{"formula": "W/o-Hf0.5Zr0.5O2/W stack in short circuit ((001)-oriented Pca2_1 film, (110)-oriented metal)", "case": "8 cation planes thick, ordered alloy, bcc W strained to fit the film, abrupt single-domain model, polarization counted from cubic fluorite, with Sc in place of all the outermost cations and 1/2 O removed for each outermost cation at its top interface", "xc": "RPBE on r2SCAN+rVV10 geometries", "remark": "not checked against measurements", "difference in average electron barrier height of the two interfaces (polarization up minus down) [eV]": -1.03, "energy of the up-polarized state relative to the down-polarized state [J/m²]": -0.11}